Calculated properties

crystal & space group & case & functional & remark & magnetic moment [μB per atom] \\
\hline
CoNiB(010) surface & Fdd2 & t_film = 4.6 Å & HSE & - & 0.55 \\
orthorhombic SmVO3 & - & - & MS-PBEl & doubtful & 0.78 \\
Hf4Zr4Ir4Co3Ni & P-43m & - & GGA-PBEsol & not the ground state & 0.17 \\
Mg3MnO4 & I4/mmm & (100) surface, 6.4 Å film & HSE12 & not the ground state & 0.62 \\
Ni6InAl & P4/mmm & - & BEEF-vdW & - & 0.17 \\
Zr3MoVRuSi3 & Pm & - & LDA & - & 0.00 \\
Ni5Ge(110) surface & Cmme & t_film = 4.0 Å & HSEsol & - & 0.69 \\
MnFe3Co(100) surface & Imm2 & t_film = 4.8 Å & HISS & doubtful: the cells may differ in a second way, such as a distortion that only some of them made, so their differences needn't come from the stated change & 3.01 \\
TiMnRuAl & F-43m & - & r²SCAN & - & 0.51 \\
MnCo3 & I4/mmm & (100) surface, 8.6 Å film & HSE & - & 2.36 \\
Ti3Pd4In2 & P-3m1 & - & r²SCAN & - & 0.22 \\
Mn2GeO4(010) surface & Pbam & t_film = 13.9 Å & r2SCAN+rVV10 & not the ground state & 1.43 \\
Cr4CuTe8 & F-43m & - & AM05 & - & 0.81 \\
WIrCo2(110) surface & Cmcm & t_film = 9.1 Å & mBEEF & - & 0.65 \\
AmCl3(0001) surface & P6_3/m & t_film = 8.2 Å & r²SCAN & - & 1.50 \\
Fe2Ni3Cu & P4/mmm & - & r²SCAN & - & 1.25 \\
MgMn2F6(0001) surface & R-3 & t_film = 15.2 Å & r²SCAN & - & 1.11 \\
UIrSn & P-62m & - & HSE12s & - & 0.71 \\
FeCo8Ni3(10-10) surface & P-31m & t_film = 7.4 Å & GGA-PBEsol & - & 1.53 \\
Sr3Mn2NiO9 & P-3m1 & - & vdW-DF2 & - & 0.40 \\
UCuPO(100) surface & P4/nmm & t_film = 3.7 Å & LDA+U & - & 0.50 \\
Nb2MnFe2Al & Cmcm & - & r²SCAN & - & 0.72 \\
YMnPdSi2 & - & (100) film, about 8 Å thick & LDA & - & 0.49 \\
Sr2GdO4 & Pbam & (100) surface, 9.2 Å film & GGA-PBEsol & - & 0.86 \\
BaFe2Si2(101) surface & I4/mmm & t_film = 3.8 Å & HISS & - & 0.85 \\
Fe2NiGa & F-43m & (110) surface, 8.0 Å film & GGA-PBEsol & - & 1.25 \\
SrCu3O4 & Cmmm & - & HSE & doubtful & 0.12 \\
MgTiCuIn & - & (110) film, about 11 Å thick, with Al for the outermost In & HSEsol & - & 0.31 \\
CoCu & R-3m & - & TASK & - & 0.91 \\
SrFe2O6 & P-31m & - & PBEsol+U+SOC & - & 0.67 \\
Fe5Ge(11-20) surface & P-3m1 & t_film = 6.0 Å & r²SCAN & - & 2.27 \\
Fe2C & - & (010) film, ca. 10 Å thick, outermost iron exchanged for manganese & GGA-PBEsol & - & 1.02 \\